Calculated properties

According to vdW-DF-C09, the Os_Ir defect (site 2 of 2) in Mg₃IrO₆ (R3̄) (1 in 4) (remark: not the ground state; doubtful: it includes the strain energy of another functional's geometry) has a ΔE_sub of -1.86 eV.

At the DFT (LDA) level, the Bi_Sn defect in La₅Sn₃O (P6₃/mcm) (1 in 12) (remark: doubtful: it includes the strain energy of another functional's geometry) shows a ΔE_sub of -0.60 eV.

According to vdW-DF3-opt2, the Br_Se defect (site 3 of 5) in ordered GeS₀.₁₂₅Se₀.₈₇₅ (Pm) (1 in 14) has a ΔE_sub of 0.28 eV.

According to DFT-r2SCAN, S substituting for Cl in Rb2TiCl4Br2 (I4/mmm) (1 in 16) has a ΔE_sub of 2.63 eV.

At the SOGGA level, the Mg_W defect in WP₂ (Cmc2₁) (1 in 12) (remark: doubtful: it includes the strain energy of another functional's geometry) shows a ΔE_sub of 1.98 eV.

At the SevenNet-0 (machine-learned potential) level, the Ce_Th defect in Rb₂CaThSe₄ (P2/m) (1 in 4) shows a ΔE_sub of 0.50 eV.

At the r²SCAN+D3(BJ) level, the Cl_Se defect (6-fold site) in Sb₂Se₂Te (R3m) (1 in 14) shows a ΔE_sub of -0.18 eV.

At the DFT-PBEsol level, the Ga_W defect in tetragonal BaWO₄ (1 in 8) shows a ΔE_sub of 9.37 eV.

At the r²SCAN+rVV10 level, the Pt_V defect in L12 VIr₃ (1 in 8) shows a ΔE_sub of 2.70 eV.

According to DFT-HSE06, Ga substituting for Sc (next to 3 As, 2 S and 1 Sb) in Sc6SbAs3S2 (P-1) (1 in 18) has a ΔE_sub of 3.05 eV.

At the DFT-r2SCAN level, Pt substituting for Hg in HgTe (P3221) (1 in 12) shows a ΔE_sub of 0.56 eV.

According to MACE-MPA-0 (machine-learned potential), the Cu_Co defect in L12-ordered CoPt₃ (1 in 8) has a ΔE_sub of -0.37 eV.

According to PET-OMat-S (machine-learned potential), V substituting for Pt in fluorite-type PtAl2 (Fm-3m) (1 in 8) has a ΔE_sub of 4.25 eV.

At the TM level, the C_Ge defect (site 2 of 4) in SnSi₂Ge₃ (P4̄m2) (1 in 12) (remark: doubtful: it includes the strain energy of another functional's geometry) shows a ΔE_sub of 1.56 eV.

At the optPBE-vdW level, the Al_Co defect in YCoSn (Pnma) (1 in 8) (remark: doubtful: it includes the strain energy of another functional's geometry) shows a ΔE_sub of -0.14 eV.

According to DFT-r2SCAN, the Ta_Zr defect in NaZr₂AsTe₂ (R3̄m) (1 in 8) has a ΔE_sub of 2.24 eV.

At the PET-OMat-S+D3(BJ) (machine-learned potential) level, K substituting for Sr in SrH2O2 (Pnma) (1 in 8) shows a ΔE_sub of 4.12 eV.

According to DFT (LDA), the Si_In defect in RbInAs (C2/m) (1 in 12) (remark: doubtful: it includes the strain energy of another functional's geometry) has a ΔE_sub of 1.01 eV.

At the DFT-r2SCAN level, the C_S defect in Y₅SnS₄ (I4/m) (1 in 12) (remark: doubtful) shows a ΔE_sub of 2.93 eV.

According to rMS-RPBEl, the Zn_Co defect (site 1 of 2) in G-phase Ti₆Co₇Al₁₆ (1 in 7) (remark: doubtful: it includes the strain energy of another functional's geometry) has a ΔE_sub of 1.40 eV.

At the MACE-MPA-0 (machine-learned potential) level, the Zr_Y defect in Y₂CuO₄ (Cmce) (1 in 8) shows a ΔE_sub of -0.66 eV.

At the DFT-r2SCAN level, the Sb_Co defect in hexagonal Co₃N (1 in 18) (remark: doubtful) shows a ΔE_sub of 1.87 eV.

According to DFT-PBEsol, the Cd_Ag defect in PtAg₂Cu₃ (Pmmm) (1 in 12) has a ΔE_sub of -0.47 eV.

At the BEEF-vdW level, Hf substituting for Mo (next to 4 Mo and 4 Nb) in TaNb2Mo3 (Cmmm) (1 in 12) (remark: doubtful: it includes the strain energy of another functional's geometry) shows a ΔE_sub of 0.40 eV.

According to WC, the Sr_Y defect in YP₅ (P2₁/m) (1 in 6) (remark: doubtful: it includes the strain energy of another functional's geometry) has a ΔE_sub of 1.28 eV.

At the r²SCAN+rVV10 level, Mo substituting for Al (site 1 of 3) in TiAl2 (Cmmm) (1 in 24) shows a ΔE_sub of 0.67 eV.

At the HSE06+D3(BJ) level, the Si_C defect (site 2 of 2) in C₃N (Cmmm) (1 in 24) (remark: doubtful: the cell isn't fully relaxed) shows a ΔE_sub of 4.28 eV.

At the r²SCAN+D3(BJ) level, the Sn_Ti defect in ordered Zr₀.₅Ti₀.₅Te₂ (P2/m) (1 in 4) shows a ΔE_sub of 2.40 eV.

At the PET-OMAD-S (machine-learned potential) level, the In_Hg defect (site 1 of 2) in ordered Mg₀.₂₅Hg₀.₇₅Se (I4̄2m) (1 in 12) shows a ΔE_sub of -0.68 eV.

At the DFT (LDA) level, Ga substituting for Al in CaCu2Al2 (I4/mmm) (1 in 10) (remark: doubtful: it includes the strain energy of another functional's geometry) shows a ΔE_sub of -0.06 eV.

At the MACE-MPA-0 (machine-learned potential) level, As substituting for Se (site 3 of 3) in a sheet of In4Se3S (1 in 12) shows a ΔE_sub of 1.41 eV.

According to BEEF-vdW, the Ni_Cu defect (14-fold site) in WRuCu₂Al₆ (C2) (1 in 6) (remark: doubtful: it includes the strain energy of another functional's geometry) has a ΔE_sub of -0.83 eV.